We ran PBE on Va_{Ag}× in AgCuIn₂S₄ (I4̄, no. 82) (32-atom host supercell) and found that its average displacement of first-nearest-neighbor atoms away from the defect site is -0.122 angstrom and its largest displacement of a host atom is 0.123 angstrom.
When Va_{W}× in WMoO₆ (P4mm, no. 99) (32-atom host supercell) is calculated with PBE, the average displacement of first-nearest-neighbor atoms away from the defect site is 0.005 angstrom and the largest displacement of a host atom is 0.294 angstrom.
We ran PBEsol on Va_{N}× in cubic InN (32-atom host supercell) and found that its average displacement of first-nearest-neighbor atoms away from the defect site is -0.048 angstrom and its largest displacement of a host atom is 0.048 angstrom.
We ran PBEsol on Cd_{Al}× in ZnCdAl₄O₈ (F4̄3m, no. 216) (28-atom host supercell) and found that its average displacement of first-nearest-neighbor atoms away from the defect site is 0.239 angstrom and its largest displacement of a host atom is 0.311 angstrom.
We ran PBEsol on a neutral O vacancy (next to 2 Al and 1 Si) in Ga2Al2SiO8 (C2/m) (26-atom cell) and found that its average displacement of first-nearest-neighbor atoms away from the defect site is -0.043 angstrom and its largest displacement of a host atom is 0.093 angstrom.
We ran PBEsol on a neutral Mn vacancy in LiMnAs (P4/nmm) (24-atom cell) and found that its average displacement of first-nearest-neighbor atoms away from the defect site is -0.069 angstrom and its largest displacement of a host atom is 0.110 angstrom.
When a neutral Ge vacancy (next to 2 Ge and 2 Sn) in SnSi2Ge3 (Imm2) (30-atom cell) is calculated with PBE, the average displacement of first-nearest-neighbor atoms away from the defect site is -0.374 angstrom and the largest displacement of a host atom is 0.504 angstrom.
When a neutral N vacancy (next to 1 Ga and 3 In) in In2GaAlN4 (Pm) (32-atom cell) is calculated with PBE, the average displacement of first-nearest-neighbor atoms away from the defect site is -0.080 angstrom and the largest displacement of a host atom is 0.196 angstrom.
When Va_{O}× (site 1 of 4) in HfZrO₄ (P2₁/m, no. 11) (24-atom host supercell) is calculated with PBEsol, the average displacement of first-nearest-neighbor atoms away from the defect site is -0.061 angstrom and the largest displacement of a host atom is 0.148 angstrom.
We ran r2SCAN on a neutral O vacancy (site 1 of 4) in Mg4HfTiO8 (P2221) (28-atom cell) and found that its average displacement of first-nearest-neighbor atoms away from the defect site is -0.008 angstrom and its largest displacement of a host atom is 0.108 angstrom.
When Va_{Zn}× (site 2 of 2) in MnZn₃ (P4/mmm, no. 123) (32-atom host supercell) is calculated with PBE, the average displacement of first-nearest-neighbor atoms away from the defect site is -0.039 angstrom and the largest displacement of a host atom is 0.102 angstrom.
When a neutral Si vacancy (site 3 of 3) in GeSi3O8 (Pmmm) (36-atom cell) is calculated with PBEsol, the average displacement of first-nearest-neighbor atoms away from the defect site is 0.138 angstrom and the largest displacement of a host atom is 0.164 angstrom.